We ran PBEsol on L21 Ni2HfAl and found that its isochoric thermal pressure coefficient γV at room temperature calculated with PBEsol is 5.54 MPa/K.
We ran PBEsol on Heusler Ni2ZrAl and found that its isochoric thermal pressure coefficient γV at room temperature calculated with PBEsol is 5.69 MPa/K.
We ran PBEsol on ordered In0.25Al0.75 (Pm-3m) and found that its isochoric thermal pressure coefficient γV at room temperature calculated with PBEsol is 5.32 MPa/K.